DFT results

low-density a-InGaZnO4 (ρ = 5.53 g/cm³), O atom (bonded to 2 In and 1 Ga; 2.83 Å from the defect) at interstitial H (charge -1; as H on metal; nearest metals In at 1.9 Å, In at 2.0 Å, In at 3.6 Å, In at 3.7 Å and In at 3.7 Å); r2SCAN (remark: not checked against measurements; a learned potential made the glass; usually not the lowest form at this charge; without the cell's charged background, about 0.2 eV higher per unit of positive charge; with the core hole its sign may differ); initial-state O 1s binding-energy shift (relative to its element's mean in the defect-free film) -0.31 eV; initial-state O 1s binding-energy shift (relative to the same atom without the defect) -0.28 eV
amorphous ternary oxide containing indium and gallium in a mole ratio of 2 to 1, O atom (of a hydroxyl; neighbours Ga at 1.94 Å (which has 5 O), In at 2.33 Å (6 O), In at 2.62 Å (4 O); H at 1.012 Å; 1.01 Å from the defect) at interstitial H (charge -1; as a hydroxyl; nearest metals Ga at 2.4 Å, In at 2.5 Å, Ga at 2.6 Å, In at 2.6 Å and In at 2.7 Å); r2SCAN (remark: not checked against measurements; a learned potential made the glass; metals trap two of the electrons, and in HSE06 such forms are almost never as stable as charge +1; without the cell's charged background, about 0.2 eV higher per unit of positive charge; with the core hole its sign may differ); initial-state O 1s binding-energy shift (relative to its element's mean in the defect-free film) 0.11 eV; initial-state O 1s binding-energy shift (relative to the same atom without the defect) 0.05 eV
amorphous 4:2:3 indium-gallium-zinc oxide, O atom (bonded to 1 In and 2 Zn; to 1 In, 1 Ga and 2 Zn without the defect; 3.91 Å from the defect) at interstitial H (charge -1; as H on metal; nearest metals Zn at 1.7 Å, In at 2.0 Å, Zn at 2.4 Å, Ga at 3.2 Å and In at 3.2 Å); r2SCAN (remark: not checked against measurements; a learned potential made the glass; usually not the lowest form at this charge; without the cell's charged background, about 0.2 eV higher per unit of positive charge; with the core hole its sign may differ); initial-state O 1s binding-energy shift (relative to its element's mean in the defect-free film) -0.60 eV; initial-state O 1s binding-energy shift (relative to the same atom without the defect) -0.30 eV
amorphous ternary oxide containing indium and zinc in a mole ratio of 1 to 3, O atom (bonded to 3 In and 1 Zn; 2.63 Å from the defect) at an O vacancy holding two H (charge +2; as one H on metal and a hydroxyl; the missing O was bonded to 1 In and 3 Zn; nearest metals Zn at 2.0 Å, Zn at 2.3 Å, Zn at 2.4 Å, In at 2.4 Å and Zn at 3.2 Å); r2SCAN (remark: not checked against measurements; a learned potential made the glass; without the cell's charged background, about 0.2 eV higher per unit of positive charge; with the core hole its sign may differ); initial-state O 1s binding-energy shift (relative to its element's mean in the defect-free film) 0.50 eV; initial-state O 1s binding-energy shift (relative to the same atom without the defect) 0.20 eV
amorphous 2:2:1 indium-gallium-zinc oxide, O atom (bonded to 3 In and 1 Ga; 3.91 Å from the defect) at interstitial H (charge +1; as a hydroxyl; nearest metals In at 2.6 Å, In at 2.8 Å, In at 2.9 Å, In at 3.0 Å and Ga at 3.1 Å); r2SCAN (remark: not checked against measurements; a learned potential made the glass; without the cell's charged background, about 0.2 eV higher per unit of positive charge; with the core hole its sign may differ); initial-state O 1s binding-energy shift (relative to its element's mean in the defect-free film) 0.07 eV; initial-state O 1s binding-energy shift (relative to the same atom without the defect) 0.06 eV
amorphous Ga-Zn oxide (Ga:Zn = 1:5), O atom (bonded to 1 Ga and 3 Zn; 2.83 Å from the defect) at an O vacancy (charge 0; the missing O was bonded to 1 Ga and 2 Zn; nearest metals Ga at 1.6 Å, Zn at 1.6 Å, Zn at 1.7 Å, Zn at 3.2 Å and Ga at 3.3 Å); r2SCAN (remark: not checked against measurements; a learned potential made the glass; with the core hole its sign may differ); initial-state O 1s binding-energy shift (relative to its element's mean in the defect-free film) 0.27 eV; initial-state O 1s binding-energy shift (relative to the same atom without the defect) -0.07 eV
amorphous 5:1:6 indium-gallium-zinc oxide, O atom (bonded to 2 In and 1 Ga; 2.90 Å from the defect) at interstitial H (charge +1; as a hydroxyl; nearest metals In at 2.6 Å, In at 2.6 Å, In at 2.7 Å, In at 2.8 Å and Zn at 3.5 Å); r2SCAN (remark: not checked against measurements; a learned potential made the glass; includes a lasting rearrangement of the glass; without the cell's charged background, about 0.2 eV higher per unit of positive charge; with the core hole its sign may differ); initial-state O 1s binding-energy shift (relative to its element's mean in the defect-free film) -0.08 eV; initial-state O 1s binding-energy shift (relative to the same atom without the defect) 0.18 eV
amorphous 1:1:4 indium-gallium-zinc oxide, O atom (bonded to 1 In, 1 Ga and 1 Zn; 3.58 Å from the defect) at an O vacancy (charge +2; the missing O was bonded to 1 In, 1 Ga and 1 Zn; nearest metals Ga at 1.9 Å, In at 2.1 Å, Zn at 2.3 Å, Zn at 3.2 Å and Zn at 3.3 Å); r2SCAN (remark: not checked against measurements; a learned potential made the glass; includes a lasting rearrangement of the glass; without the cell's charged background, about 0.2 eV higher per unit of positive charge; with the core hole its sign may differ); initial-state O 1s binding-energy shift (relative to its element's mean in the defect-free film) -0.09 eV; initial-state O 1s binding-energy shift (relative to the same atom without the defect) -0.14 eV
amorphous In-Ga-Zn oxide (In:Ga:Zn = 3:1:1), O atom (bonded to 2 In and 2 Ga; 2.44 Å from the defect) at an O vacancy holding two H (charge 0; as two H on metals; the missing O was bonded to 1 In and 3 Zn; nearest metals Zn at 1.9 Å, Zn at 2.1 Å, In at 2.1 Å, Zn at 2.8 Å and Zn at 3.3 Å); r2SCAN (remark: not checked against measurements; a learned potential made the glass; with the core hole its sign may differ); initial-state O 1s binding-energy shift (relative to its element's mean in the defect-free film) 0.36 eV; initial-state O 1s binding-energy shift (relative to the same atom without the defect) -0.27 eV
amorphous ternary oxide containing gallium and zinc in a mole ratio of 1 to 1, O atom (bonded to 2 Ga and 2 Zn; 2.68 Å from the defect) at an O vacancy (charge 0; the missing O was bonded to 3 Ga; nearest metals Ga at 1.5 Å, Ga at 1.7 Å, Ga at 2.7 Å, Zn at 3.1 Å and Zn at 3.2 Å); r2SCAN (remark: not checked against measurements; a learned potential made the glass; with the core hole its sign may differ); initial-state O 1s binding-energy shift (relative to its element's mean in the defect-free film) 0.52 eV; initial-state O 1s binding-energy shift (relative to the same atom without the defect) -0.18 eV
amorphous In-Ga-Zn oxide (In:Ga:Zn = 1:3:6), O atom (bonded to 1 Ga and 2 Zn; 2.92 Å from the defect) at an O vacancy (charge 0; the missing O was bonded to 1 Ga and 3 Zn; nearest metals Zn at 1.4 Å, Zn at 1.6 Å, Zn at 2.0 Å, Ga at 2.5 Å and Zn at 2.9 Å); r2SCAN (remark: not checked against measurements; a learned potential made the glass; with the core hole its sign may differ); initial-state O 1s binding-energy shift (relative to its element's mean in the defect-free film) -0.24 eV; initial-state O 1s binding-energy shift (relative to the same atom without the defect) -0.16 eV
amorphous ternary oxide containing indium and zinc in a mole ratio of 1 to 2, O atom (bonded to 1 In and 3 Zn; 3.02 Å from the defect) at an O vacancy (charge +2; the missing O was bonded to 1 In and 3 Zn; nearest metals Zn at 2.0 Å, Zn at 2.2 Å, In at 2.4 Å, Zn at 2.7 Å and Zn at 3.3 Å); r2SCAN (remark: not checked against measurements; a learned potential made the glass; includes a lasting rearrangement of the glass; without the cell's charged background, about 0.2 eV higher per unit of positive charge; with the core hole its sign may differ); initial-state O 1s binding-energy shift (relative to its element's mean in the defect-free film) 0.16 eV; initial-state O 1s binding-energy shift (relative to the same atom without the defect) 0.17 eV
amorphous 3:1:2 indium-gallium-zinc oxide, O atom (bonded to 2 In and 1 Zn; 2.93 Å from the defect) at interstitial H (charge -1; as H on metal; nearest metals Zn at 1.7 Å, In at 1.9 Å, In at 2.8 Å, Zn at 3.0 Å and Zn at 3.2 Å); r2SCAN (remark: not checked against measurements; a learned potential made the glass; usually not the lowest form at this charge; includes a lasting rearrangement of the glass; without the cell's charged background, about 0.2 eV higher per unit of positive charge; with the core hole its sign may differ); initial-state O 1s binding-energy shift (relative to its element's mean in the defect-free film) -0.73 eV; initial-state O 1s binding-energy shift (relative to the same atom without the defect) 0.01 eV
amorphous 1:3:2 indium-gallium-zinc oxide, O atom (bonded to 1 Ga and 2 Zn; 3.14 Å from the defect) at interstitial H (charge -1; as H on metal; nearest metals Zn at 1.7 Å, In at 1.8 Å, Ga at 2.8 Å, In at 3.2 Å and Zn at 3.2 Å); r2SCAN (remark: not checked against measurements; a learned potential made the glass; the structure isn't a minimum in HSE06; usually not the lowest form at this charge; without the cell's charged background, about 0.2 eV higher per unit of positive charge; with the core hole its sign may differ); initial-state O 1s binding-energy shift (relative to its element's mean in the defect-free film) -0.43 eV; initial-state O 1s binding-energy shift (relative to the same atom without the defect) -0.01 eV
a-Al2O3 on a-InGaZn4O7, model's only O atom bonded to two In, one Al and one Zn in the amorphous InGaZn4O7 in a stack; PBEsol on HSE06 geometries (remark: atoms' shifts narrowly missed their lab check; one small model of the interface); initial-state O 1s binding-energy shift (relative to the mean line inside the amorphous InGaZn4O7) -0.31 eV
amorphous 1:1:2 indium-gallium-zinc oxide, O atom (bonded to 1 In and 3 Zn; 3.86 Å from the defect) at interstitial H (charge +1; as a hydroxyl; nearest metals Ga at 2.4 Å, Zn at 2.5 Å, Zn at 2.6 Å, Zn at 2.8 Å and Ga at 2.9 Å); r2SCAN (remark: not checked against measurements; a learned potential made the glass; without the cell's charged background, about 0.2 eV higher per unit of positive charge; with the core hole its sign may differ); initial-state O 1s binding-energy shift (relative to its element's mean in the defect-free film) 0.25 eV; initial-state O 1s binding-energy shift (relative to the same atom without the defect) 0.09 eV